First-principles data

With DFT (LDA), we obtain for Ta3Nb2WC6 (P-62m) an E_form of -0.2 eV per atom.
Calculations on ordered In0.25Ga0.75Te (P3m1) with PBE+D3 yield a calculated largest spacing between adjacent energy levels near the Fermi level of 0.445 eV and a calculated HOMO-LUMO gap of 0.445 eV.
Calculations on the (100) surface of PtCu5 (C2/m) (10.5 Å film) with DFT-PBEsol yield a mean density of states in a window of roughly ±0.2 eV centred on EF of 0.383 states/eV per atom.
With MACE-MPA-0 (machine-learned potential), we obtain for Y4Hf2TiSnO14 (C2/m) a bulk modulus of 187 GPa.